When the band of the bend of OH bonded to Si (mixed with the Si-O stretch of OH bonded to Si; the lower in wavenumber of 2 such; 3 modes per cell) at the reacting site before the step O-H* + SiH3(NiPr2) → O-SiH3* + HNiPr2 on low-cristobalite SiO₂(101) (single-silanol coverage: 4.9 nm⁻²) (computational cell 1.6 nm² in area) is calculated with r2SCAN+rVV10 (remark: such values missed their lab check in r2SCAN+rVV10), the harmonic wavenumber (intensity-weighted mean) is 912 cm-1 and the harmonic wavenumber with D in place of H is 779 cm-1.
When the band of the symmetric C-H stretch of CH3 bonded to Ge (one mode per cell) at the reacting site after the step SiH3CH3(g) → SiH3* + CH3* (at neighbouring atoms of two dimers in one row (bare Ge and bare Ge)) on otherwise H-passivated Si(001)-(2×1) surface (computational cell 2.4 nm² in area) is calculated with r2SCAN+rVV10 (remark: the product may have lower forms), the harmonic wavenumber is 3030 cm-1, the anharmonic wavenumber (Morse estimate) is 2902 cm-1 and the harmonic wavenumber with D in place of H is 2170 cm-1.